Simulation summary

| compound | system | method | remark | result |
|---|---|---|---|---|
| the product complex of the gas-phase ligand exchange ReCl5 + AlH3 → ReHCl4 + AlH2Cl | triplet | ωB97M-V//ωB97X-D3(BJ) | not checked against measurements; strong spin-orbit coupling is left out | ΔH_298 with respect to the isolated reactants -290.3 kJ/mol |
| near-interfacial V_O defect with one H atom added, a-HfO2 on a-In3GaZn2O8 | 0.5 Å into the a-In3GaZn2O8 from interface 2 | HISS | one site in one model; the defect moves or rebonds away from this site; a lower structure may be missing; the passivant doesn't stay bonded at the defect; includes a wider rearrangement of the stack; not checked against measurements | passivation energy with respect to molecular H2 for EF at midgap of amorphous In3GaZn2O8 (exothermic < 0) -1.40 eV |